First-principles data

compound & symmetry & system & theory & calculated smallest valence-to-conduction band gap at the same k-point [eV] \\
\hline
AuInS$_2$ & R-3m, #166 & +2% [0001] uniaxial strain & DFT (r2SCAN) & 1.240 \\